Calculated properties

the reaction Mo(CH3)Cl* → Mo(CH3)* + Cl* on Mo(321) by rev-vdW-DF2 (remark: this method missed its lab check) => activation barrier from the adsorbed reactant 0.07 eV
reaction BOCH(CH2N(CH3)2)(CH3)* → dmap* + B* on Ni(111), dmap: 1-dimethylamino-2-propoxide by rev-vdW-DF2 (remark: this method missed its lab check) => activation barrier from the adsorbed reactant 2.34 eV
surface reaction HCOOH_ads → HCO_ads + OH_ads over W(110) by RPBE//rev-vdW-DF2 => activation barrier from the adsorbed reactant 0.20 eV, energy of the transition state relative to the gas-phase reactant -0.58 eV
splitting of an adsorbed C$_2$H$_2$ molecule into 2 CH adspecies on Rh(211) by rev-vdW-DF2 (remark: this method missed its lab check; a much lower path may exist) => activation barrier from the adsorbed reactant 1.20 eV, energy of the transition state relative to the gas-phase reactant -1.95 eV
surface reaction NO(ads) → N(ads) + O(ads) on Ir(111) by optB88-vdW//rev-vdW-DF2 (remark: the same calculation in rev-vdW-DF2 missed its lab check) => activation barrier from the adsorbed reactant 1.18 eV
CH$_3$OH(ads) → CH$_3$(ads) + OH(ads) on δ-Ni$_2$Si(100) with Ni termination, axes b < a < c by rev-vdW-DF2 (remark: this method missed its lab check) => activation barrier from the adsorbed reactant 1.36 eV, energy of the transition state relative to the gas-phase reactant 0.52 eV
fragmentation of adsorbed CCCCC into CCC and C2 adspecies on Si-terminated CoSi$_2$(111) by RPBE//rev-vdW-DF2 (remark: the surface itself rearranges) => activation barrier from the adsorbed reactant 1.49 eV
dissociation of adsorbed Ru(C2H5)Cl3 into adsorbed RuCl3 and C2H5 on the Al-terminated RuAl(100) surface by r²SCAN+rVV10//rev-vdW-DF2 (remark: the same calculation in rev-vdW-DF2 missed its lab check) => activation barrier from the adsorbed reactant 1.76 eV
Mo(NH$_2$)Br$_4$* decomposition to Mo(NH$_2$)Br$_3$* + Br* over Mo/N-terminated β-Mo$_2$N(001) by optB88-vdW//rev-vdW-DF2 (remark: the same calculation in rev-vdW-DF2 missed its lab check) => activation barrier from the adsorbed reactant 0.10 eV
the reaction Ir(acac)(CO)2* → Ir(CH3C(O)CHC(CH2)O)(CO)2* + H* on Al/Ir-terminated IrAl(110), acac: acetylacetonate by optB88-vdW//rev-vdW-DF2 (remark: the same calculation in rev-vdW-DF2 missed its lab check) => activation barrier from the adsorbed reactant 0.84 eV, energy of the transition state relative to the gas-phase reactant -1.84 eV
the reaction CH2CH2OH* → CH2CHOH* + H* on Cu(111) by rev-vdW-DF2 (remark: this method missed its lab check) => activation barrier from the adsorbed reactant 0.90 eV
Zn–acac bond cleavage (Zn(acac)* → Zn* + acac*) on the Co(0001) facet, acac: acetylacetonate by optB88-vdW//rev-vdW-DF2 (remark: the same calculation in rev-vdW-DF2 missed its lab check; the saddle is mainly another motion than the bond's breaking) => activation barrier from the adsorbed reactant 0.45 eV
decomposition of adsorbed CNH to adsorbed NH and adsorbed atomic carbon on Al/Ni-terminated NiAl(110) by optB88-vdW//rev-vdW-DF2 (remark: the same calculation in rev-vdW-DF2 missed its lab check) => activation barrier from the adsorbed reactant 1.00 eV
*CH$_3$N(CH$_3$)CH$_2$CHN(CH$_3$)CH$_3$ → *CH$_3$N(CH$_3$)CH$_2$CHN(CH$_2$)CH$_3$ + *H on the Al/Co-terminated CoAl(110) facet by RPBE//rev-vdW-DF2 => activation barrier from the adsorbed reactant 0.53 eV
*SiHCl$_3$ → *SiCl$_3$ + *H on the Ni/Si-terminated NiSi(111) facet by rev-vdW-DF2 (remark: this method missed its lab check) => activation barrier from the adsorbed reactant 0.30 eV, energy of the transition state relative to the gas-phase reactant -0.11 eV
bond scission in CH$_3$NH* giving CH$_3$* and NH* on C49-TiSi$_2$(021) terminated by Si atoms (lattice constants a < c < b) by RPBE//rev-vdW-DF2 => activation barrier from the adsorbed reactant 2.27 eV